crystal  symmetry  case  theory  remark  ⁶⁹Ga isotropic hyperfine coupling [MHz]  ⁶⁹Ga anisotropic hyperfine parameter b (A∥ = a + 2b) [MHz]
wurtzite GaN  P63mc  Al on Ga's site next to B on Ga's site, charge +1, spin 1/2, about Cs symmetry, nucleus: Ga with 4 N at 1.93 to 2.05 Å, 5.21 Å from the atom with the most spin  r2SCAN on HSE06 geometries  the isotropic part lacks core polarization; in a test radical the isotropic part was over 25% off the all-electron value  -10.3  1.40